Computed values

Calculations on an O atom (bonded to 2 In and 1 Zn; to 2 In and 2 Zn without the defect; 3.44 Å from the defect) at interstitial H (charge -1; as H on metal; nearest metals Ga at 1.6 Å, Zn at 1.8 Å, Zn at 2.9 Å, Zn at 3.2 Å and Zn at 3.3 Å) in amorphous InGaZnO4 with r²SCAN (remark: not checked against measurements; a learned potential made the glass; the structure isn't a minimum in HSE06; usually not the lowest form at this charge; without the cell's charged background, about 0.2 eV higher per unit of positive charge; with the core hole its sign may differ) yield an initial-state chemical shift of the O 1s binding energy from its mean in the defect-free film of -0.78 eV and a ΔE$_B$(O 1s, initial state) with respect to the same site in the defect-free cell of -0.27 eV.